DFT results

CO/Ge(111):Cl, with each top-layer Ge bonded to a single Cl (coverage 0.80 per nm², intact) was studied in r2SCAN+rVV10, where its deformation energy of the surface equals 0.00 eV, its deformation energy of the adsorbate equals 0.00 eV, its interaction energy of the deformed adsorbate and surface equals -0.09 eV, its nonlocal dispersion term of the adsorption energy equals -0.06 eV, its zero-point energy change on adsorption equals 0.01 eV and its highest harmonic wavenumber of the adsorbate equals 2192 cm-1.
Within r2SCAN+rVV10, Zr(NMe2)4 adsorbed on GaN(0001), with OH on three in four of the top Ga atoms and H2O on the rest (coverage 0.95 per nm², intact) (remark: the slab has an unscreened polarization field; the surface is metastable, as it has a lower form; at best metastable, as a reacted form is lower in r2SCAN+rVV10) is found to have a deformation energy of the surface of 0.80 eV, a deformation energy of the adsorbate of 1.07 eV, an interaction energy of the deformed adsorbate and surface of -3.09 eV and a nonlocal dispersion term of the adsorption energy of -0.89 eV.
Within r2SCAN+rVV10, ZrCl4 adsorbed on β-Si3N4(0001) bearing 6.0 Si–H bonds and 6.0 NH groups per nm² (coverage 0.67 per nm², intact) is found to have a deformation energy of the surface of 0.06 eV, a deformation energy of the adsorbate of 0.16 eV, an interaction energy of the deformed adsorbate and surface of -0.89 eV, a nonlocal dispersion term of the adsorption energy of -0.38 eV, a zero-point energy change on adsorption of 0.02 eV and a highest harmonic wavenumber of the adsorbate of 415 cm-1.
Within r2SCAN+rVV10, F2 on a fluorinated rutile SnO2(110) slab with 4.7 terminal and 4.7 bridging F per square nanometre (coverage 0.78 per nm², intact) is found to have a deformation energy of the surface of 0.00 eV, a deformation energy of the adsorbate of 0.00 eV, an interaction energy of the deformed adsorbate and surface of -0.19 eV, a nonlocal dispersion term of the adsorption energy of -0.10 eV, a zero-point energy change on adsorption of 0.02 eV and a highest harmonic wavenumber of the adsorbate of 1025 cm-1.
EtNH2 adsorbed on Si(111), with one H on each top Si atom (coverage 0.87 per nm², intact) was studied in r2SCAN+rVV10, where its deformation energy of the surface equals 0.01 eV, its deformation energy of the adsorbate equals 0.00 eV, its interaction energy of the deformed adsorbate and surface equals -0.24 eV and its nonlocal dispersion term of the adsorption energy equals -0.17 eV.
Within r2SCAN+rVV10, aniline adsorbed on bare zinc-blende ZnS(110) (coverage 0.82 per nm², intact) is found to have a deformation energy of the surface of 0.32 eV, a deformation energy of the adsorbate of 0.05 eV, an interaction energy of the deformed adsorbate and surface of -1.69 eV and a nonlocal dispersion term of the adsorption energy of -0.38 eV.
B2H6 adsorbed on bare hexagonal La2O3(0001) (coverage 0.83 per nm², intact) was studied in r2SCAN+rVV10 (remark: at best metastable, as a reacted form is lower in r2SCAN+rVV10), where its deformation energy of the surface equals 0.02 eV, its deformation energy of the adsorbate equals 0.00 eV, its interaction energy of the deformed adsorbate and surface equals -0.39 eV and its nonlocal dispersion term of the adsorption energy equals -0.20 eV.
SiMe3Cl adsorbed on bare 4H-SiC(11-20) (coverage 0.93 per nm², intact) was studied in r2SCAN+rVV10 (remark: at best metastable, as a reacted form is lower in r2SCAN+rVV10), where its deformation energy of the surface equals 0.12 eV, its deformation energy of the adsorbate equals 0.12 eV, its interaction energy of the deformed adsorbate and surface equals -1.13 eV and its nonlocal dispersion term of the adsorption energy equals -0.38 eV.
Within r2SCAN+rVV10, GaEt3 adsorbed on α-cristobalite SiO2(101) with 4.9 F per nm² (coverage 0.61 per nm², intact) is found to have a deformation energy of the surface of 0.01 eV, a deformation energy of the adsorbate of 0.03 eV, an interaction energy of the deformed adsorbate and surface of -0.65 eV and a nonlocal dispersion term of the adsorption energy of -0.38 eV.
Within r2SCAN+rVV10, SiH2I2 adsorbed on bare AlN(10-10) (coverage 1.08 per nm², intact) (remark: at best metastable, as a reacted form is lower in r2SCAN+rVV10) is found to have a deformation energy of the surface of 1.12 eV, a deformation energy of the adsorbate of 2.95 eV, an interaction energy of the deformed adsorbate and surface of -7.36 eV, a nonlocal dispersion term of the adsorption energy of -0.47 eV, a zero-point energy change on adsorption of 0.05 eV and a highest harmonic wavenumber of the adsorbate of 2274 cm-1.
SF6 on the OH/H-terminated Si0.5Ge0.5(100) surface (OH on each dimer's Si, H on its Ge, on alternate sides of the row) (coverage 0.82 per nm², intact) was studied in r2SCAN+rVV10 (remark: one random arrangement of the alloy; at best metastable, as a reacted form is lower in r2SCAN+rVV10), where its deformation energy of the surface equals 0.01 eV, its deformation energy of the adsorbate equals 0.01 eV, its interaction energy of the deformed adsorbate and surface equals -0.29 eV and its nonlocal dispersion term of the adsorption energy equals -0.20 eV.
Within r2SCAN+rVV10, CO adsorbed on hydroxylated MgO(111), with 13.1 bridging OH per nm² (coverage 1.09 per nm², intact) is found to have a deformation energy of the surface of 0.01 eV, a deformation energy of the adsorbate of 0.00 eV, an interaction energy of the deformed adsorbate and surface of -0.14 eV, a nonlocal dispersion term of the adsorption energy of -0.08 eV, a zero-point energy change on adsorption of 0.02 eV and a highest harmonic wavenumber of the adsorbate of 2183 cm-1.
Within r2SCAN+rVV10, NO adsorbed on an amorphous HfO2 surface carrying 6.7 F per nm² (coverage 0.84 per nm², intact) (remark: one small patch, and a learned potential made the glass; the surface is metastable, as it has a lower form) is found to have a deformation energy of the surface of 0.05 eV, a deformation energy of the adsorbate of 0.01 eV, an interaction energy of the deformed adsorbate and surface of -0.62 eV, a nonlocal dispersion term of the adsorption energy of -0.11 eV, a zero-point energy change on adsorption of 0.04 eV and a highest harmonic wavenumber of the adsorbate of 2002 cm-1.
Within r2SCAN+rVV10, Sn(NMe2)4 adsorbed on fluorinated rutile TiO2(110), with 5.2 terminal F and 5.2 bridging F per nm² (coverage 0.87 per nm², intact) (remark: the gap nearly closes, so it's sensitive to the cell and method; the surface is metastable, as it has a lower form) is found to have a deformation energy of the surface of 2.65 eV, a deformation energy of the adsorbate of 2.31 eV, an interaction energy of the deformed adsorbate and surface of -6.64 eV and a nonlocal dispersion term of the adsorption energy of -0.88 eV.
O3 adsorbate on the clean (0001) surface of rhenium (coverage 0.95 per nm², intact) was studied in r2SCAN+rVV10 (remark: at best metastable, as a reacted form is lower in r2SCAN+rVV10), where its deformation energy of the surface equals 0.64 eV, its deformation energy of the adsorbate equals 1.05 eV, its interaction energy of the deformed adsorbate and surface equals -5.48 eV, its nonlocal dispersion term of the adsorption energy equals -0.22 eV, its zero-point energy change on adsorption equals -0.01 eV and its highest harmonic wavenumber of the adsorbate equals 794 cm-1.
SiH2Cl2 adsorbed on clean tetragonal W2N(001) (β-Mo2N type) (coverage 0.68 per nm², intact) was studied in r2SCAN+rVV10 (remark: the surface is metastable, as it has a lower form; at best metastable, as a reacted form is lower in r2SCAN+rVV10), where its deformation energy of the surface equals 0.08 eV, its deformation energy of the adsorbate equals 0.04 eV, its interaction energy of the deformed adsorbate and surface equals -1.16 eV, its nonlocal dispersion term of the adsorption energy equals -0.45 eV, its zero-point energy change on adsorption equals 0.01 eV and its highest harmonic wavenumber of the adsorbate equals 2256 cm-1.